First-principles data

According to optB88-vdW, InSb2Se4 (Cm) (Cm order) (remark: doubtful: it includes the strain energy of another functional's geometry) has an energy of formation of -0.3 eV/atom. According to GGA-PBEsol, Mn5Ga3 (I4/mcm) has an energy of formation of 0.0 eV/atom. At the GGA-PBEsol level, Ta5Rh (Cmmm) shows a bulk modulus of 227 GPa. At the GGA-PBEsol level, EuI₂ (Pnma) shows a net moment of 2.3 μB/atom. According to DFT-LDA, NiO₂ (P4₂/mnm) has a net moment of 0.2 μB/atom. At the HSE06 hybrid DFT level, Ba2FePtO6 (Fm-3m) (+0.8% biaxial strain in the (110) plane) shows a net moment of 0.6 μB/atom. According to r2SCAN meta-GGA, TlYbS2 (P63/mmc) (on the lattice of CsYbS2) (remark: 4f levels left out) has a shear modulus (Hill average) of 18.25 GPa, a Young's modulus (Hill average) of 45.68 GPa, an elastic constant C11 of 74.37 GPa, an elastic constant C12 of 18.48 GPa and an elastic constant C13 of 7.68 GPa. At the r2SCAN+D3(BJ) level, C₈H₁₄O₄ (P1) shows a calculated smallest direct gap of 5.568 eV. According to PET-OMAD-S (machine-learned potential), ZnCd₃S₃Te (P3m1) has an energy of formation of -0.5 eV/atom. According to MACE-MPA-0 (machine-learned potential), Y5Lu3Sb8 (R-3m) has a shear modulus (Hill average) of 35.54 GPa, a Young's modulus (Hill average) of 88.91 GPa, an elastic constant C11 of 104.2 GPa, an elastic constant C12 of 31.02 GPa, an elastic constant C13 of 43.21 GPa and an elastic constant C33 of 91.88 GPa. At the DFT-LDA level, HfZrI4Cl2 (C2) (-2% biaxial strain in the (001) plane) shows an energy relative to the unstrained cell of 2.959 meV/atom and a mean in-plane stress, positive in tension of -0.663 GPa. At the TM level, Ga₂ZnCo₉ (P4/mmm) ((001) plane strained biaxially by -1.5%) (remark: doubtful: the cells may be in different spin or electronic states, so their differences needn't come from the stated change) shows a density of states within about 0.4 eV of the Fermi level of 1.211 states/eV per atom and a spin polarisation near the Fermi level of -80.00 %. At the GGA-PBEsol level, Mg₄Ir₃ (R3̄m) shows a density of states within about 0.2 eV of the Fermi level of 0.825 states/eV per atom. According to r2SCAN meta-GGA, RuIr7 (Fm-3m) has a density of states within about 0.2 eV of the Fermi level of 0.933 states/eV per atom. According to GGA-PBEsol, Ga₂MgSiAs₄ (Fmm2) has a volume of 23 Å³/atom. At the r2SCAN meta-GGA level, AlIrBaO₆ (P3̄1c) shows a volume of 14 Å³/atom. According to BEEF-vdW, Ni₇PdPtFe₃ (Pmmm) (+3.6% [010]/[001] shear strain) has a net moment of 1.1 μB/atom. At the DD-r2SCANH level, β-Ge3N4 (P63/m) (+2.4% shear strain between [1-100] and [11-20]) shows a calculated smallest direct gap of 4.362 eV. According to r2SCAN meta-GGA, Au₅Co₄ (I4/mmm) has a net moment of 0.9 μB/atom. According to r2SCAN meta-GGA, Ta₂Nb₄As₃Bi₃ (Cm) ((100) plane strained biaxially by +3%) has a lattice constant a of 12.57 Å, a lattice constant b of 3.717 Å, a lattice constant c of 11.22 Å, a density of 10.52 g/cm³, a mean distance to the nearest neighbour of 2.717 Å and a shortest distance from Nb to its first shell of neighbours of 2.627 Å. According to mBJ, wolframite-type VInO₄ (P2/c) (under biaxial strain of +2% in the (100) plane, other dimensions fixed) has a hole mass (harmonic mean over directions) of 1.672 m_e. At the PBEsol+DMFT level, FeYC₂ (P4/nmm) (in the LuFeC₂ lattice) shows a calculated band gap of 0.0 eV. At the r2SCAN meta-GGA level, Pd₈Mn (I4/mmm) ((110) plane strained biaxially by -1%) shows a volume of 15 Å³/atom. According to GGA-PBEsol, Ni₄PtFeMn₄ (P4mm) ((001) plane strained biaxially by +0.8%) has a lattice constant a of 2.917 Å, a lattice constant c of 14.20 Å, a density of 9.700 g/cm³, a mean distance to the nearest neighbour of 2.477 Å, a shortest distance from Pt to its first shell of neighbours of 2.556 Å and a longest distance from Pt to its first shell of neighbours of 2.986 Å.